DFT results

A surface Ti atom (bonded to 5 N, and to Si of the adsorbate; level with the adsorbate-free surface's top heavy atom) beside the adsorbed product of the step SiH4 → SiH3* + H* on bare TiN (100) substrate (coverage 0.86 per nm²) was studied in r²SCAN+rVV10 (remark: the program warned about the relaxation's electronic state; the product may have lower forms), where its min. Ti-N bond distance equals 2.11 Å, its largest bonded Ti–N distance equals 2.15 Å and its titanium–silicon bond distance to the adsorbate equals 2.63 Å.